vdW-DF2 run on Zn4AgLa2Ge3 in P-4m2, #115, neutral Zn-site vacancy (site 1 of 3), 30 atoms per supercell, pure elements as reference (remark: doubtful: it includes the strain energy of another functional's geometry) finished: ΔEf = -0.5 eV
r2SCAN run on SnGe2SSe2 in P1, #1, neutral S on the Se site (site 3 of 4), 36 atoms per supercell, pure elements as reference (remark: doubtful: it includes the strain energy of another functional's geometry) finished: ΔEf = -0.1 eV